When the reaction Al(N(CH3)2)(CH3)* → Al(CH3)* + N(CH3)2* on Mo(110) is calculated with optB88-vdW//rev-vdW-DF2 (remark: this method puts whole depositions too far uphill), the reaction energy E_rxn, non-interacting separate adsorbates is -0.19 eV.
When the reaction Ru(cod)(CO)3* + O* → Ru(CO)3* + cyclo[CH(O)CH2CH2CHCHCH2CH2CH]* on Ru(0001) (cod: 1,5-cyclooctadiene) is calculated with rev-vdW-DF2 (remark: this method puts whole depositions too far uphill; a ligand is bound by another atom than usual), the reaction energy E_rxn, non-interacting separate adsorbates is 0.70 eV.